Calculations on the reaction Zr(tfac)2* + F* + Htfac(g) → Zr(tfac)3* + HF(g) (tfac = trifluoroacetylacetonate) at a top Zr atom (originally bonded to 6 F; already out on the surface, 6.4 Å from its lattice site) on m-ZrO$_2$($\bar{1}$11) fluorinated to 18.0 F per nm² (on a reconstructed surface, cell area 1.33 nm²) with r2SCAN+rVV10 (remark: not checked against measurements; crowded by its periodic images; includes a rearrangement of the surface; the surface has many rebuilt forms, and lower ones may exist; the surface is metastable, as it has a lower form) yield a ligand uptake energy (negative = exothermic) of 0.25 eV.